Calculations on a (001) slab of AgF4Pd in P2_1/c (8.4 Å thick) with GGA-PBEsol yield a surface energy σ of 0.33 J/m².
Calculations on a (0001) slab of PtRh3 in P6_3/mmc (4.4 Å thick) with HSE06 (remark: doubtful: it includes the strain energy of another functional's geometry) yield a surface energy σ of 1.77 J/m².
With HSE06, we obtain for the (010) surface of CaPtAl in Pbcm (7.5 Å film) (remark: doubtful: it includes the strain energy of another functional's geometry) a surface energy σ of 1.33 J/m².
Calculations on a (110) slab of CoPt5 in P4/mmm (7.7 Å thick) with HSE06 (remark: doubtful: it includes the strain energy of another functional's geometry) yield a surface energy σ of 1.97 J/m².
Calculations on a (100) slab of GeO3Zn in Pnma (7.6 Å thick) with SevenNet-0 (machine-learned potential) yield a surface energy σ of 0.72 J/m².
With HSE06, we obtain for the (11-20) surface of Zn2InSb2 in P-3m1 (8.6 Å film) (remark: doubtful: it includes the strain energy of another functional's geometry) a surface energy σ of 0.40 J/m².
With WC, we obtain for the (110) surface of CsSnSb in C2/m (8.4 Å film) (remark: doubtful: it includes the strain energy of another functional's geometry) a surface energy σ of 0.29 J/m².
Calculations on a (11-20) slab of CF2N2Sr2 in P-3m1 (8.0 Å thick) with LDA (remark: doubtful: it includes the strain energy of another functional's geometry) yield a surface energy σ of 0.63 J/m².
Calculations on a (101) slab of Fe4Rh5Zn in P4/mmm (11.6 Å thick) with HSE06 (remark: doubtful: it includes the strain energy of another functional's geometry) yield a surface energy σ of 2.35 J/m².
With PET-OMat-S (machine-learned potential), we obtain for a (001) slab of AgSe2Y in P2_12_12_1 (6.8 Å thick) a surface energy σ of 0.32 J/m².
With PET-OMat-S (machine-learned potential), we obtain for the (100) surface of VNi2Ga in I4/mmm (3.9 Å film) a surface energy σ of 1.71 J/m².
Calculations on the (10-10) surface of NaGeSb in P63mc (3.5 Å film) with GGA-PBEsol yield a surface energy σ of 0.45 J/m².
With PBEsol+D3, we obtain for a (10-10) slab of Ag3LaSb2 in P-3m1 (16.0 Å thick) (remark: doubtful: it includes the strain energy of another functional's geometry) a surface energy σ of 1.35 J/m².
With r²SCAN, we obtain for a (101) slab of Mg2ScY3 in P4/mmm (7.0 Å thick) (remark: doubtful: the cells may differ in a second way, such as a distortion that only some of them made, so their differences needn't come from the stated change) a surface energy σ of 1.05 J/m².
With HSEsol, we obtain for the (10-11) surface of TaNiSi in R-3m (9.9 Å film) (remark: doubtful: it includes the strain energy of another functional's geometry) a surface energy σ of 2.60 J/m².
With MACE-MPA-0 (machine-learned potential), we obtain for a (100) slab of O6V2W in P4_2/mnm (9.3 Å thick) a surface energy σ of 1.08 J/m².
With r2SCAN+rVV10, we obtain for a (11-20) slab of Cu3NiSi2Sr2 in P3m1 (6.1 Å thick) a surface energy σ of 1.33 J/m².
Calculations on a (010) slab of Ca2Fe2Ge2N in C2/m (3.9 Å thick) with WC (remark: doubtful: it includes the strain energy of another functional's geometry) yield a surface energy σ of 1.59 J/m².
With GGA-PBEsol, we obtain for a (010) slab of ClLuMoO4 in P-1 (11.9 Å thick) a surface energy σ of 0.43 J/m².
Calculations on the (10-10) surface of BaPd2Au in R-3m (5.3 Å film) with r²SCAN yield a surface energy σ of 1.00 J/m².
Calculations on a (11-20) slab of N2VY in P6_3/mmc (6.1 Å thick) with MACE-MPA-0 (machine-learned potential) yield a surface energy σ of 1.15 J/m².
With GGA-PBEsol, we obtain for the (100) surface of Y4Ga2O in I4/mmm (11.2 Å film) a surface energy σ of 1.17 J/m².
Calculations on a (001) slab of CoCrP2 in P2_1/m (5.8 Å thick) with r2SCAN+SOC yield a surface energy σ of 1.67 J/m².
Calculations on a (110) slab of CuMg4Pt5 in P4/mmm (8.3 Å thick) with HSE06 (remark: doubtful: it includes the strain energy of another functional's geometry) yield a surface energy σ of 1.57 J/m².